Computed values

| Formula | Method | Shortest film–substrate distance [Å] | Interfacial dipole [eV] |
|---|---|---|---|
| P-6m2 GaSe(0001) covered by I4₁md NbAs(101) | r2SCAN+rVV10 | 2.87 | 0.438 |